Computed values

SiH3CH3* dissociation into CH3* and SiH3* on Ru(0001) by RPBE//rev-vdW-DF2 (remark: it probably has a faster way to split; only an estimate, as no saddle converged; a reactant or product has no intact minimum) → transition-state energy relative to the gas-phase reactant -0.98 eV